DFT results

Within r2SCAN + spin-orbit coupling, AuFe<sub>2</sub>V<sub>2</sub> in P4/mbm is found to have a magnetocrystalline anisotropy constant of -2.03 MJ/m³ and a magneto-crystalline anisotropy energy E<sub>MCA</sub> of -0.22 meV per magnetic atom.
CoRh<sub>2</sub>Sb in I4/mmm was studied in r2SCAN + spin-orbit coupling, where its magnetocrystalline anisotropy constant equals 0.86 MJ/m³, its magneto-crystalline anisotropy energy E<sub>MCA</sub> equals 0.31 meV per magnetic atom, its anisotropy field equals 4.9 T, its dimensionless magnetic hardness (κ) equals 2.33 and its theoretical limit of the magnetic energy product (BH)_max equals 40 kJ/m³.
Within r2SCAN + spin-orbit coupling, Ga<sub>2</sub>Co<sub>4</sub>LaCa<sub>2</sub> in C2/m is found to have a magnetocrystalline anisotropy constant of 0.30 MJ/m³, a magneto-crystalline anisotropy energy E<sub>MCA</sub> of 0.081 meV per magnetic atom, an anisotropy field of 2.3 T, a dimensionless magnetic hardness (κ) of 1.91 and a theoretical limit of the magnetic energy product (BH)_max of 20 kJ/m³.
Within r2SCAN + spin-orbit coupling, EuCa<sub>3</sub>I<sub>8</sub> in R-3m is found to have a magnetocrystalline anisotropy constant of 0.052 MJ/m³ and a magneto-crystalline anisotropy energy E<sub>MCA</sub> of 0.16 meV per magnetic atom.
In<sub>3</sub>Mn<sub>2</sub>Zr<sub>3</sub> in P-62m was studied in r2SCAN + spin-orbit coupling, where its magnetocrystalline anisotropy constant equals 0.20 MJ/m³, its magneto-crystalline anisotropy energy E<sub>MCA</sub> equals 0.10 meV per magnetic atom, its anisotropy field equals 1.7 T, its dimensionless magnetic hardness (κ) equals 1.64 and its theoretical limit of the magnetic energy product (BH)_max equals 19 kJ/m³.
MnSc<sub>3</sub>C<sub>4</sub> in Immm was studied in r2SCAN + spin-orbit coupling, where its magnetocrystalline anisotropy constant equals 0.062 MJ/m³ and its magneto-crystalline anisotropy energy E<sub>MCA</sub> equals 0.035 meV per magnetic atom.
Within r2SCAN + spin-orbit coupling, CoYGeH in P4/nmm is found to have a magnetocrystalline anisotropy constant of -0.055 MJ/m³ and a magneto-crystalline anisotropy energy E<sub>MCA</sub> of -0.019 meV per magnetic atom.
Within r2SCAN + spin-orbit coupling, CrICl<sub>2</sub> in C2/m is found to have a magnetocrystalline anisotropy constant of 0.0095 MJ/m³ and a magneto-crystalline anisotropy energy E<sub>MCA</sub> of 0.0063 meV per magnetic atom.
Within r2SCAN + spin-orbit coupling, ScWMn4 in F-43m is found to have a magnetocrystalline anisotropy constant of 7.08 MJ/m³ and a magneto-crystalline anisotropy energy E<sub>MCA</sub> of 0.98 meV per magnetic atom.
Within r2SCAN + spin-orbit coupling, C<sub>16</sub>H<sub>12</sub>MnN<sub>2</sub>O<sub>4</sub> in P-1 is found to have a magnetocrystalline anisotropy constant of 0.0095 MJ/m³ and a magneto-crystalline anisotropy energy E<sub>MCA</sub> of 0.019 meV per magnetic atom.
Within r2SCAN + spin-orbit coupling, SrSnIrO6 in P-31c is found to have a magnetocrystalline anisotropy constant of 9.89 MJ/m³ and a magneto-crystalline anisotropy energy E<sub>MCA</sub> of 8.1 meV per magnetic atom.
ZnNi<sub>6</sub>Co in P4/mmm was studied in r2SCAN + spin-orbit coupling, where its magnetocrystalline anisotropy constant equals 0.49 MJ/m³, its magneto-crystalline anisotropy energy E<sub>MCA</sub> equals 0.038 meV per magnetic atom, its anisotropy field equals 1.6 T, its dimensionless magnetic hardness (κ) equals 1.02 and its theoretical limit of the magnetic energy product (BH)_max equals 118 kJ/m³.
Within r2SCAN + spin-orbit coupling, Co<sub>6</sub>Mn<sub>5</sub>As in Immm is found to have a magnetocrystalline anisotropy constant of 0.0034 MJ/m³ and a magneto-crystalline anisotropy energy E<sub>MCA</sub> of 0.0003 meV per magnetic atom.
CuPtRhMn in Pmmm was studied in r2SCAN + spin-orbit coupling, where its magnetocrystalline anisotropy constant equals 1.31 MJ/m³ and its magneto-crystalline anisotropy energy E<sub>MCA</sub> equals 0.45 meV per magnetic atom.
ZnCu<sub>2</sub>Fe in P4mm was studied in r2SCAN + spin-orbit coupling, where its magnetocrystalline anisotropy constant equals 0.44 MJ/m³, its magneto-crystalline anisotropy energy E<sub>MCA</sub> equals 0.13 meV per magnetic atom, its anisotropy field equals 1.7 T, its dimensionless magnetic hardness (κ) equals 1.15 and its theoretical limit of the magnetic energy product (BH)_max equals 83 kJ/m³.
Within r2SCAN + spin-orbit coupling, Ni<sub>2</sub>Fe in I4<sub>1</sub>/amd is found to have a magnetocrystalline anisotropy constant of -0.24 MJ/m³ and a magneto-crystalline anisotropy energy E<sub>MCA</sub> of -0.017 meV per magnetic atom.
Ir<sub>2</sub>VNb in P4/mmm was studied in r2SCAN + spin-orbit coupling, where its magnetocrystalline anisotropy constant equals 0.096 MJ/m³ and its magneto-crystalline anisotropy energy E<sub>MCA</sub> equals 0.035 meV per magnetic atom.
Within r2SCAN + spin-orbit coupling, GaAuMn in P-6m2 is found to have a magnetocrystalline anisotropy constant of -0.70 MJ/m³ and a magneto-crystalline anisotropy energy E<sub>MCA</sub> of -0.22 meV per magnetic atom.
Within r2SCAN + spin-orbit coupling, IrCr<sub>3</sub>N in Pm-3m is found to have a magnetocrystalline anisotropy constant of 4.25 MJ/m³, a magneto-crystalline anisotropy energy E<sub>MCA</sub> of 0.52 meV per magnetic atom, an anisotropy field of 34 T, a dimensionless magnetic hardness (κ) of 7.46 and a theoretical limit of the magnetic energy product (BH)_max of 19 kJ/m³.
Within r2SCAN + spin-orbit coupling, CrYOTe<sub>2</sub> in C2/m is found to have a magnetocrystalline anisotropy constant of 0.60 MJ/m³, a magneto-crystalline anisotropy energy E<sub>MCA</sub> of 0.40 meV per magnetic atom, an anisotropy field of 4.5 T, a dimensionless magnetic hardness (κ) of 2.59 and a theoretical limit of the magnetic energy product (BH)_max of 22 kJ/m³.
Within r2SCAN + spin-orbit coupling, Ni<sub>15</sub>Hf in P4/mmm is found to have a magnetocrystalline anisotropy constant of 0.16 MJ/m³, a magneto-crystalline anisotropy energy E<sub>MCA</sub> of 0.013 meV per magnetic atom, an anisotropy field of 0.67 T, a dimensionless magnetic hardness (κ) of 0.74 and a theoretical limit of the magnetic energy product (BH)_max of 75 kJ/m³.
Within r2SCAN + spin-orbit coupling, SnMnSr<sub>2</sub>O<sub>6</sub> in Fm-3m is found to have a magnetocrystalline anisotropy constant of -0.0082 MJ/m³ and a magneto-crystalline anisotropy energy E<sub>MCA</sub> of -0.0062 meV per magnetic atom.
V<sub>5</sub>As in Cmmm was studied in r2SCAN + spin-orbit coupling, where its magnetocrystalline anisotropy constant equals 0.012 MJ/m³, its magneto-crystalline anisotropy energy E<sub>MCA</sub> equals 0.0062 meV per magnetic atom and its spin magnetization equals 0.05 T.
CuMnOSe in P4/nmm was studied in r2SCAN + spin-orbit coupling, where its magnetocrystalline anisotropy constant equals 0.13 MJ/m³ and its magneto-crystalline anisotropy energy E<sub>MCA</sub> equals 0.029 meV per magnetic atom.
V<sub>2</sub>TiGaO<sub>6</sub> in R3 was studied in r2SCAN + spin-orbit coupling, where its magnetocrystalline anisotropy constant equals -0.25 MJ/m³ and its magneto-crystalline anisotropy energy E<sub>MCA</sub> equals -0.080 meV per magnetic atom.
Ni<sub>5</sub>MgSb in P4/mmm was studied in r2SCAN + spin-orbit coupling, where its magnetocrystalline anisotropy constant equals 0.29 MJ/m³ and its magneto-crystalline anisotropy energy E<sub>MCA</sub> equals 0.034 meV per magnetic atom.
Within r2SCAN + spin-orbit coupling, Ni<sub>3</sub>Mn in P6<sub>3</sub>/mmc is found to have a magnetocrystalline anisotropy constant of 0.49 MJ/m³, a magneto-crystalline anisotropy energy E<sub>MCA</sub> of 0.034 meV per magnetic atom, an anisotropy field of 0.81 T, a dimensionless magnetic hardness (κ) of 0.52 and a theoretical limit of the magnetic energy product (BH)_max of 451 kJ/m³. Experimentally, Ni3Mn (L1_2, Pm-3m) has a magnetic anisotropy constant of 0.03 MJ/m³.
Within r2SCAN + spin-orbit coupling, GaCo<sub>4</sub>Ti<sub>5</sub> in P4/mmm is found to have a magnetocrystalline anisotropy constant of -0.031 MJ/m³ and a magneto-crystalline anisotropy energy E<sub>MCA</sub> of -0.0067 meV per magnetic atom.
Co<sub>2</sub>FeMn in P4/mmm was studied in r2SCAN + spin-orbit coupling, where its magnetocrystalline anisotropy constant equals -0.24 MJ/m³ and its magneto-crystalline anisotropy energy E<sub>MCA</sub> equals -0.017 meV per magnetic atom.
CrIn<sub>2</sub>Te<sub>4</sub> in P-3m1 was studied in r2SCAN + spin-orbit coupling, where its magnetocrystalline anisotropy constant equals 0.29 MJ/m³ and its magneto-crystalline anisotropy energy E<sub>MCA</sub> equals 0.41 meV per magnetic atom.
Within r2SCAN + spin-orbit coupling, Pd<sub>2</sub>V in Immm is found to have a magnetocrystalline anisotropy constant of 0.34 MJ/m³ and a magneto-crystalline anisotropy energy E<sub>MCA</sub> of 0.093 meV per magnetic atom.
Mg6ZnVO8 in P4/mmm was studied in r2SCAN + spin-orbit coupling, where its magnetocrystalline anisotropy constant equals 0.0071 MJ/m³ and its magneto-crystalline anisotropy energy E<sub>MCA</sub> equals 0.0068 meV per magnetic atom.